First-principles data

When BaPbCdO2Br2 (Cm) is calculated with PBEsol, the hole effective mass (harmonic mean over directions) is 1.930 m_e, the polycrystalline shear modulus in the Voigt-Reuss-Hill approximation is 15.89 GPa, the Young's modulus E in the Hill approximation is 41.42 GPa, the isotropic Poisson ratio (VRH) is 0.303 and the longitudinal wave speed cL in a polycrystal is 2.955 km s⁻¹.